Computed values

Compound, Case, Functional, Remark, Result
Ge(110) surface with its remaining dangling bonds terminated by H, "reaction Si2H5* + H* → SiH2* + SiH4(g) (elimination from an adsorbed fragment; the group's SiH3 leaves with the other site's H) at two bonded surface atoms (Ge-Si2H5 and Ge-H), 1.36 nm² supercell", r²SCAN+rVV10, not checked against measurements; other bonds change too, reverse barrier from the adsorbed products 0.70 eV
"hydroxylated hexagonal La2O3(0001), with 10.0 OH per nm²", "etch step *La + *OH + HF(g) → *La-F + H2O(g) (HF turning OH into H2O), cell area 1.20 nm²", RPBE//r²SCAN+rVV10, "not checked against measurements; a higher saddle may lie on the way; the saddle covers only a later part of the step; the saddle covers only part of the step; the surface has many forms, and lower ones may exist; the surface is metastable, as it has a lower form", reverse barrier from the adsorbed products 0.13 eV
low-cristobalite SiO₂(101) carrying 4.9 single silanol (≡Si–OH) sites per nm², "etch step (*O)SiF3 + HCl(g) + H2O(g) → *OH + H2O(g) + SiClF3(g) (HCl breaking the last Si-O back bond, with H2O as the proton's relay; once the site has reacted with 2 HF), cell area 1.63 nm²", RPBE//r²SCAN+rVV10, r2SCAN+rVV10 missed its lab check on barriers; a higher saddle may lie on the way; the saddle covers only a later part of the step; the saddle covers only part of the step; the saddle may be that of another motion, reverse barrier from the adsorbed products 1.09 eV
"As dangling bond, one As, one Ga and one In backbond, near the Al₂O₃/In₀.₅Ga₀.₅As(001) interface with As-terminated In₀.₅Ga₀.₅As", "1.4 Å into the In0.5Ga0.5As from interface 2, the lower As-terminated (001) face of In0.5Ga0.5As against Al2O3, total charge 0, reaction: As-H + H2O → As-OH + H2", HISS, "one path at one site in one model; an end point may not be fully relaxed; may include a change elsewhere in the stack; the climb out of an intermediate well exceeds this barrier; more than one step, with one saddle converged; not checked against measurements", activation energy of the reverse reaction 0.66 eV
bare 4H-SiC(112̄0), "etch step CCl4(g) → CCl3 (on 1 Si) + Cl (on 1 Si), where the CCl3 is held only through its Cl, with no bond from its C to the surface (CCl4 breaking its C-Cl bond), 1.07 nm² supercell", HSE06-D3(BJ)//r²SCAN+rVV10, not checked against measurements; a far lower form of the product probably exists, "E_a,rev 0.45 eV"